Calculated properties

According to r²SCAN, CsZr16Se18 (cesium zirconium selenide) in Pmm2, orthorhombic has a heat of formation of -1.55 eV per atom. At the r2SCAN+rVV10 level, Bi4Sb3Te in Pm, monoclinic shows a modulus of rigidity of 15 GPa and a tensile modulus of 39 GPa.